[r2SCAN] HfGa₃/GaAs(001) metal-semiconductor junction: γ_int = 0.85 J m-2
[r2SCAN] YS on AlGaN2(000-1): γ_int = 0.65 J m-2
[r2SCAN] Sc₃Si₅/Si(110) metal-semiconductor junction, with Zr segregation: γ_int = 0.15 J m-2
[r2SCAN] ZrB₁₂/4H-SiC(0001̄) metal-semiconductor junction: γ_int = 1.37 J m-2
[r2SCAN] TaGe₂/GaN(0001̄) metal-semiconductor junction: γ_int = 1.89 J m-2
[r2SCAN] AuSn on CdS(10-10): γ_int = 0.53 J m-2
[r2SCAN] Zr₂Ni/diamond(001) metal-semiconductor junction: γ_int = 2.91 J m-2
[r2SCAN] ScNiSi on 4H-SiC(0001): γ_int = 1.85 J m-2
[r2SCAN] VSn₂/GaN(0001) metal-semiconductor junction: γ_int = 0.68 J m-2
[r2SCAN] WSi₂/CdZnTe₂(110) metal-semiconductor junction: γ_int = 2.02 J m-2
[r2SCAN] FeGe on diamond(001): γ_int = 3.41 J m-2
[r2SCAN] IrSi on Si(001), with segregated Er: γ_int = 0.82 J m-2
[r2SCAN] Be₅Au/AlN(0001̄) metal-semiconductor junction: γ_int = 1.05 J m-2
[r2SCAN] TiRh3 on GaN(000-1): γ_int = 1.35 J m-2
[r2SCAN] TaS₂/ZnO(0001̄) metal-semiconductor junction: γ_int = -0.68 J m-2
[r2SCAN] Ru₂Si/Si(001) metal-semiconductor junction, with Ba segregation: γ_int = -0.39 J m-2
[r2SCAN] VPt/ZnO(101̄0) metal-semiconductor junction: γ_int = 1.19 J m-2
[r2SCAN] TaNi₂Ga/4H-SiC(0001̄) metal-semiconductor junction: γ_int = 1.62 J m-2
[r2SCAN] Ir/AlGaN₂(101̄0) metal-semiconductor junction: γ_int = 2.74 J m-2
[r2SCAN] Pt2Ge on AlGaN2(000-1): γ_int = 1.40 J m-2
[r2SCAN] Ta₅Si₃/Si(001) metal-semiconductor junction, with Sc segregation: γ_int = 1.15 J m-2
[r2SCAN] Sc₅Si₃/GaAs(001) metal-semiconductor junction: γ_int = -0.51 J m-2
[r2SCAN] LaGe/GaAs(001) metal-semiconductor junction: γ_int = -0.73 J m-2
[r2SCAN] V3Si on Si(110): γ_int = 0.81 J m-2